DFT results

Compound & Symmetry & Theory & Result \\
\hline
Cs$_{2}$CuF$_{5}$ & P4/mmm & DFT-r2SCAN & Cu quadrupolar coupling magnitude 49.3 MHz; highest Cu NQR frequency 24.6 MHz \\
Cs$_{2}$CoPd$_{2}$Se$_{4}$ & Fmmm & r²SCAN+rVV10 & Co quadrupolar coupling magnitude 115 MHz; highest Co NQR frequency 23.5 MHz; Se-site V$_{zz}$ -8.33 ×10²¹ V/m²; asymmetry parameter η of the Se EFG tensor 0.69 \\
Sr$_{2}$CaLaSe$_{4}$ & P2/m & r²SCAN+rVV10 & La quadrupolar coupling magnitude 5.68 MHz; highest La NQR frequency 1.16 MHz \\
NaTlInCl$_{6}$ & P-31c & r²SCAN+rVV10 & Cl quadrupolar coupling magnitude 22.3 MHz; highest Cl NQR frequency 11.8 MHz \\
C40 TaGe$_{2}$ & - & DFT-r2SCAN & Ge quadrupolar coupling magnitude 44.4 MHz; highest Ge NQR frequency 7.15 MHz \\
MgCu4Ge2 & R-3m & DFT-r2SCAN & Ge quadrupolar coupling magnitude 7.25 MHz; highest Ge NQR frequency 1.21 MHz \\
Nb2MnRh9 & P4/mmm & DFT-r2SCAN & Mn quadrupolar coupling magnitude 2.35 MHz; highest Mn NQR frequency 0.706 MHz \\
TaMn$_{2}$B$_{4}$ & Immm & DFT-r2SCAN & Mn quadrupolar coupling magnitude 21.2 MHz; highest Mn NQR frequency 6.06 MHz \\
CoCrI6 & C2/c & r²SCAN+U+rVV10 & Cr quadrupolar coupling magnitude 0.559 MHz; highest Cr NQR frequency 0.291 MHz \\
ScZr$_{9}$Al$_{2}$ & P4/mmm & DFT-r2SCAN & Al quadrupolar coupling magnitude 0.740 MHz; highest Al NQR frequency 0.222 MHz \\
KUS$_{2}$ & R-3m & r²SCAN+rVV10 & S quadrupolar coupling magnitude 0.074 MHz; highest S NQR frequency 0.037 MHz \\
ZrTi$_{2}$Ge & Cmcm & DFT-r2SCAN & Ge quadrupolar coupling magnitude 6.32 MHz; highest Ge NQR frequency 1.04 MHz \\
K$_{2}$PbSeS & P2$_{1}$/m & r²SCAN+rVV10 & S quadrupolar coupling magnitude 17.4 MHz; highest S NQR frequency 8.73 MHz \\
AuNbS$_{2}$ & P-6m2 & DFT-r2SCAN & S quadrupolar coupling magnitude 9.03 MHz; highest S NQR frequency 4.52 MHz \\
BiCu$_{6}$O$_{8}$ & Fm-3m & r²SCAN+U & O quadrupolar coupling magnitude 2.87 MHz; highest O NQR frequency 0.846 MHz \\
BaN$_{2}$ & C2/c & DFT-r2SCAN & N quadrupolar coupling magnitude 0.866 MHz; highest N NQR frequency 0.864 MHz \\